First-principles data

compound; method; theoretical density [g/cm3]; decomposition energy (negative if stable) [meV atom⁻¹]; atomisation energy per atom [eV per atom]
I-phase Cu2MoS4; r2SCAN+rVV10; 4.02; 69; 4.32